First-principles data

Ru-site P at the [1-10] symmetric tilt Σ3 (111) grain boundary in CsCl-type RuAl, one segregated atom for every 0.62 nm² of boundary
functional: r2SCAN
remark: not checked against measurements
segregation energy at the most stable site, relative to a substitutional site in bulk RuAl (negative = favorable segregation): -1.79 eV